Formula  Symmetry  Case  Theory  Remark  Result
ScFe$_{2}$F$_{9}$  P$\bar{3}$m1, no. 164  (01$\bar{1}$1)-oriented surface, outermost layer half a layer of F, subsurface Fe$_{2}$ScF$_{6}$, from the bulk band edges  HSE06  -  electron affinity 6.3 eV
Rb$_{2}$PtC$_{4}$N$_{4}$  Imma, no. 74  $\mathrm{S_{N}}$ defect, 8g site at (0.25, 0.53, 0.25)  r2SCAN with HSE06 band edges  -  transition level above valence band (+1/0) 2.01 eV; transition level below conduction band (+1/0) 1.48 eV
ZnMgSe$_{2}$  Cm, no. 8  $\mathrm{F_{Se}}$ defect, crystallographic site 2a located at 0.68, 0, 0.55  r2SCAN+rVV10 with HSE06 band edges  -  emission width at 300 K (hole capture at charge -1) 0.50 eV
Cs$_{3}$AsS$_{4}$  Pnma, no. 62  $\mathrm{V_{As}}$ defect  r2SCAN+rVV10 with HSE06 band edges  -  unpaired electrons (charge +2) 1; unpaired electrons (charge +1) 0.00; unpaired electrons (charge -1) 0.00; unpaired electrons (charge -3) 0.00
Y$_{13}$Gd$_{3}$O$_{24}$  C2, no. 5  (001)-oriented surface, outermost layer O, subsurface YO, from the bulk band edges  r2SCAN  -  electron affinity 0.8 eV
IrSc$_{6}$O$_{12}$  R$\bar{3}$, no. 148  (0001)-oriented surface, outermost layer 3 O, subsurface 3 O and 3 Sc  r2SCAN  -  surface energy 0.9 J/m2
ZB InP  -  $\mathrm{P_{In}}$-$\mathrm{S_{P}}$ associate  HSE06  at or just beyond a band edge in HSE06  transition level above valence band (+2/+1) 0.00 eV; transition level below conduction band (+2/+1) 1.35 eV
Fe$_{2}$Bi$_{5}$O$_{12}$  C2/m, no. 12  -  r2SCAN+U  -  volume 14 Å³/atom
Au$_{2}$PtMgO$_{4}$  P2/m, no. 10  (001)-oriented surface, outermost layer 2 Au, subsurface 2 O  r2SCAN  -  work function 5.5 eV
AlSiP$_{3}$  Pnma, no. 62  (001)-oriented surface, outermost layer 2 P, subsurface P  r2SCAN  -  outer atoms move out from slab middle (P) 0.14 Å
alpha-quartz SiO2  P3221  Ga on Si's site next to interstitial Cu  r2SCAN  -  binding energy (positive if they attract) (Ga_Si(0) + Cu_i(+1) → Ga_Si–Cu_i(+1)) 2.53 eV; binding energy (positive if they attract) (Ga_Si(-1) + Cu_i(+1) → Ga_Si–Cu_i(0)) 1.43 eV
ZnRh$_{5}$Sc$_{2}$B$_{2}$  P4/mbm, no. 127  (100)-oriented surface, outermost layer Sc, subsurface Rh and, on the other side, outermost layer B, subsurface Rh  r2SCAN  -  mean surface energy 2.32 J/m²; mean tensile surface stress averaged over directions 1.3 N/m
KSb2(PO4)(SO4)2  P-1  (001) surface, ending in O over S, 2 O, O and K  r2SCAN  -  surface energy 0.3 J/m2
CuAl(Te$_{1-x}$Se$_{x}$)$_{2}$ (x = 0.25)  I$\bar{4}$2d, no. 122  disordered solid solution  HSE06  -  gaps to the conduction edge at other points (near k = (0.06, 0, 1)) 2.38 eV; gaps to the conduction edge at other points (zone-boundary point k = (0.5, 0.5, 0)) 2.52 eV
SnPt$_{4}$Ni$_{3}$  I4/mmm, no. 139  (101)-oriented surface, outermost layer half a layer of Ni, subsurface Pt  r2SCAN  -  moment within spheres of topmost atoms (Ni) 0.82 μB
NiTe$_{2}$  Pa$\bar{3}$, no. 205  (100)-oriented surface, outermost layer Te, subsurface Ni  r2SCAN  -  tensile surface stress averaged over directions 1.5 N/m